tetragonal Mo2SrSi2C in P4/mmm, neutral Mo self-interstitial, 24-atom cell, from the pure elements / GGA-PBEsol / formation energy 4.22 eV
La3AlGa4SnO14 in P3 / MACE-MPA-0 (machine-learned potential) / E_f -2.70 eV/atom
Ni2Sn3, (0001) film, about 12 Å thick, with Ge for the outermost Sn / HSE12s / electron work function 4.56 eV
orthorhombic Co2MgP2 in Fmmm / r2SCAN meta-GGA / volume 12.5 A^3/atom
monoclinic SnGaBa2As (0 1 0) in P21/m, 9.2 Å film / r2SCAN meta-GGA (remark: doubtful: the gap is so narrow that the bands may be crossed or inverted) / calculated minimum direct band gap 0.130 eV
triclinic MnRbO2 in P-1, neutral O-site vacancy (site 4 of 6), 24-atom cell / PBEsol+DMFT (remark: not the ground state) / max. long-lived d moment (PM state) 4.679 μB / instantaneous d-shell moment (maximum over sites) 4.715 μB
Y2Ni4CuAs3 in P-4m2, neutral Y interstitial, 30-atom cell / HISS / electronic DOS in a window of about ±0.4 eV centered on the Fermi energy 0.301 states/eV per atom
Hf2Si in I4/mcm / r²SCAN+SOC / electronic DOS in a window of about ±0.4 eV centered on the Fermi energy 0.400 states/eV per atom
trigonal Ni2Pd (10-10) in P-3m1, 6.7 Å film / HSE06 hybrid DFT / magnetic moment 0.78 μB per atom
orthorhombic TaLaO4 in Cmc21, Cd on the Ta site, 1 in 4 / GGA-PBEsol / substitution energy E_sub 11.94 eV
Zr2CoGe in P21/m, (010) surface, 11.2 Å film / HSE06 hybrid DFT / electronic DOS in a window of about ±0.2 eV centered on the Fermi energy 0.575 states/eV per atom
orthorhombic Al5Ru6Nb (0 0 1) in Immm, 19.1 Å film / r²SCAN+SOC / electronic DOS in a window of about ±0.2 eV centered on the Fermi energy 0.677 states/eV per atom
rhombohedral RbCl in R3m, S on the Cl site (site 2 of 2), 1 in 14 / HSE06 hybrid DFT (remark: doubtful: two programs disagree under PBEsol) / maximum site-projected spin moment 0.871 μB
VCr in Imma, (110) surface, 7.0 Å film / r2SCAN meta-GGA / electron work function 4.06 eV
rhombohedral Sb2Te3, Mn on the Sb site, 1 in 14 / r²SCAN0 (remark: doubtful: the k-mesh, or the interpolation on it, may be too coarse) / cell spin magnetic moment 4 μB
orthorhombic Ag2Mg5Ca (1 0 0) in Immm, 9.0 Å film / HSE06 hybrid DFT (remark: doubtful: it includes the strain energy of another functional's geometry) / surface energy per unit area 0.73 J/m2
monoclinic AuRb4ICl2 in P2/m, Br on the Cl site (site 2 of 2), 1 in 8 / HSE06 hybrid DFT / unit-cell edge length a 8.527 angstrom / lattice parameter b 4.920 angstrom / unit-cell edge length c 8.640 angstrom / ⟨d⟩ from the doped site to its 6 NNs 3.491 angstrom / change in average atomic volume 0.825 %
monoclinic BiLa4As2 in P21/m, P on the As site, 1 in 8 / HSE06 hybrid DFT / electronic DOS in a window of about ±0.4 eV centered on the Fermi energy 0.602 states/eV per atom
RbNaMgO2, (001) film, about 9 Å thick (on the ordered crystal's own axes), with Cs for the outermost Rb / HSE06 hybrid DFT / calculated minimum direct band gap 2.691 eV
monoclinic ordered TlCl0.6Br0.4 in C2/m, O on the Cl site (6-fold site), 16.7% O / HSE12 (remark: doubtful) / calculated widest band gap in the vicinity of the Fermi level 1.656 eV
tetragonal TiHf2O6 (0 0 1) in P42/mnm, 4.7 Å film / HISS / CBM depth below vacuum 1.53 eV
ordered GaP0.5As0.5, (0001) thin film, about 13 Å thick, with In for the outermost Ga / HSE06 hybrid DFT (remark: doubtful: this k-mesh is coarse for a metal) / electron work function 4.63 eV
hexagonal ordered Sc2In0.5Ga0.5N (11-20) in P-6m2, 8.0 Å film / GGA-PBEsol / surface energy per unit area 1.58 J/m2
orthorhombic AgHS (1 1 0) in Ama2, 4.3 Å film / GGA-PBEsol / CBM depth below vacuum 2.78 eV